Simulation summary

| Compound | Symmetry | Functional | Theoretical E$_{g}$^dir [eV] | Formation energy with respect to competing phases [meV per atom] |
|---|---|---|---|---|
| Lu$_{3}$Hf$_{4}$Nb$_{3}$O$_{20}$ | #2 | r²SCANh | 5.04 | 23 |